Cd4Zn4S6TeSe [Fmm2]
functional: PBE
enthalpy of formation: -0.64 eV/atom

MgCd3Zn2O6 [P3m1]
functional: PBE+D3(BJ)
remark: doubtful: it includes the strain energy of another functional's geometry
enthalpy of formation: -1.42 eV/atom

Na2NbO6Ta [P4/mmm, no. 123]
functional: PBEsol
enthalpy of formation: -2.65 eV/atom

MnP2S6Sn [C2, no. 5], 2D sheet, 1 layer
functional: r2SCAN+rVV10
remark: doubtful: it includes the strain energy of another functional's geometry
enthalpy of formation: -0.52 eV/atom

TiSiN2O [Cm]
functional: PBEsol
enthalpy of formation: -1.81 eV/atom

MoTe4W [Pmn21, no. 31], 2D sheet, 1 layer
functional: optB86b-vdW
remark: doubtful: it includes the strain energy of another functional's geometry
enthalpy of formation: -0.07 eV/atom

Mg4SeSTe2 [Pm]
functional: WC
remark: doubtful: it includes the strain energy of another functional's geometry
enthalpy of formation: -1.06 eV/atom

Si2VZr [Pmn21, no. 31]
functional: LDA
enthalpy of formation: -0.69 eV/atom

C7GeSi8 [Pm, no. 6]
functional: r2SCAN
remark: doubtful: it includes the strain energy of another functional's geometry
enthalpy of formation: 0.40 eV/atom

Ge2N4Sn [Cc, no. 9]
functional: MACE-MPA-0 (machine-learned potential)
enthalpy of formation: 0.09 eV/atom

trigonal dititanium carbide [R-3m, no. 166]
functional: PBEsol
remark: doubtful: it includes the strain energy of another functional's geometry
enthalpy of formation: -0.73 eV/atom

CGe3Si4 [P3m1, no. 156]
functional: PBEsol
enthalpy of formation: 0.29 eV/atom